Calculated properties

Within HISS, N on O's site in amorphous InGaZnO4 of low density (5.53 g/cm³) (at an O site originally bonded to Zn at 1.96 Å, In at 2.05 Å, In at 2.07 Å) (remark: a learned potential made the glass; not checked against measurements, and a related check on crystals missed; a single hole may be bound too weakly; one site in one model) is found to have an E_CBM - E(-/0) of 0.84 eV and an E(-/0) - E_VBM of 2.46 eV.